Simulation summary

Formula & Space group & System & Method & Remark & Resistivity at 295 K for a film thickness of 5 nm [μΩ-cm] & Resistivity at 295 K for a film thickness of 10 nm [μΩ-cm] & Resistivity at 295 K for a film thickness of 20 nm [μΩ-cm] \\
\hline
orthorhombic intermetallic Lu2Ni2Al & Immm, orthorhombic & (110) top surface, current in that plane and perpendicular to [1-11], single crystal with fully diffuse surfaces & r²SCAN + a Boltzmann size-effect model & not checked against measurements; its bulk resistivity comes from a calculation that missed its lab check & 47.8 & 37.8 & 32.5 \\